At the HISS level, B on Si's site near the interface of pseudomorphic Si0.75Ge0.25 on Si(001) (2.1 Å into the Si0.75Ge0.25 from interface 1, at a site bonded to 4 Si) (remark: one site in one model; shallow levels aren't counted) shows a stable charge state q for EF anywhere in the Si0.75Ge0.25 band gap of -1 e.
At the HISS level, a Si dangling bond (backed by three Si) with N in place of the Si near the interface of SiO2 on Si0.75Ge0.25(001) strained to Si (0.8 Å into the Si0.75Ge0.25 from interface 2) (remark: one site in one model; shallow levels aren't counted) shows a stable charge state q for EF anywhere in the Si0.75Ge0.25 band gap of 0.00 e.
At the HISS level, P replacing Si near the interface of HfO2 over SiO2 on Si0.75Ge0.25(001) strained to the Si lattice (7.3 Å into the Si0.75Ge0.25 from interface 1, the upper (001) face of Si0.75Ge0.25 against SiO2) (remark: one site in one model; shallow levels aren't counted) shows a stable charge state q for EF anywhere in the Si0.75Ge0.25 band gap of 1 e.